GGA-PBEsol predicts that HfTiVInC in Pmmm (remark: doubtful: the cell and its end members may not have kept one structure) has an enthalpy of mixing ΔH$_{mix}$ from the P4/mmm end members HfTi$_2$InC and HfV$_2$InC of -16.50 meV atom⁻¹.
r2SCAN+SOC gives Hf2Ti3VIn2C2 in Fmmm (remark: doubtful: the cell and its end members may not have kept one structure) an enthalpy of mixing ΔH$_{mix}$ from the P4/mmm end members HfTi$_2$InC and HfV$_2$InC of 3.445 meV atom⁻¹.